Calculations on YNi$_7$O$_{12}$ in Im$\bar{3}$ with r2SCAN+U yield a calculated bandgap energy of 0.00 eV.